Calculated properties

With HSE06 ΔSCF on r2SCAN+rVV10 geometries, we obtain for an N atom (in C2H6N; bonded to 2 C, and to C of the surface) of reacted SiMe3(NMe2) (split into C3H9Si (on O) and C3H9N (with CH3 from the slab, with no bond to the surface)) on α-cristobalite SiO2(101) with a surface OCH3 density of 4.9 nm⁻² (coverage 0.61 per nm²) (remark: not checked against measurements; other products may be lower) a ΔEB(N 1s) relative to N bound to one Si and 2 C in gaseous (CH3)3SiN(CH3)2 of 0.16 eV.
With r2SCAN ΔSCF on r2SCAN+rVV10 geometries, we obtain for an N atom (bonded to 2 C and Ta; accepting an H bond from O; one of 2 alike) of intact adsorbed Ta(NMe2)5 on non-crystalline InGaZnO4 carrying 6.9 OH per nm² of surface (coverage 0.86 per nm²) (remark: not checked against measurements; one small patch, and a learned potential made the glass; the surface is metastable, as it has a lower form; at best metastable, as a reacted form is lower) a N 1s binding energy shift with respect to N bonded to 2 C and Ta in gaseous pentakis(dimethylamido)tantalum, average of 5 such atoms of -0.04 eV, an initial state contribution to the N 1s XPS shift relative to N bonded to 2 C and Ta in Ta(NMe2)5 vapour, mean of 5 such atoms of 0.91 eV and a relaxation contribution to the N 1s BE shift relative to N bonded to 2 C and Ta in the free Ta(NMe2)5 molecule, a mean over 5 such atoms of -0.95 eV.
Calculations on an N atom (in C11H24HfN3, which has no bond to the surface; bonded to H, 2 C and Hf; donating 2 H bonds to O) of reacted HfCp(NMe2)3 (turned into C11H24HfN3 (with H from the slab, with no bond to the surface)) on TiN(111) slab capped by a complete O plane in place of the next N plane, with one O–H bond per three capping O atoms (coverage 0.62 per nm²) with PBEsol ΔSCF on r2SCAN+rVV10 geometries (remark: not checked against measurements; an idealized termination; other products may be lower; the hole is probably overscreened in this small cell; a charge-transfer final state, so the main line may lie higher) yield a core-level N 1s binding-energy shift (relative to N bonded to 2 C and Hf in gaseous HfCp(NMe2)3, a mean over 3 such atoms, after adding the adsorbate-free surface's work function) of 1.93 eV.
Calculations on an N atom (in C6H18N3Sn; bonded to 2 C and Sn, and to Hf of the surface; one of 2 alike) of the adsorbed product of the step O-H* + Sn(NMe2)4 → O-Sn(NMe2)3* + HNMe2 on hydroxylated m-HfO2(-111) slab with 2.3 singly coordinated and 2.3 bridge-bonded OH groups per nm² of surface (coverage 0.76 per nm²) with PBEsol ΔSCF on r2SCAN+rVV10 geometries (remark: not checked against measurements; the product may have lower forms) yield a N 1s core-level shift relative to N bonded to 2 C and Sn in gas-phase Sn(NMe2)4 of 0.00 eV.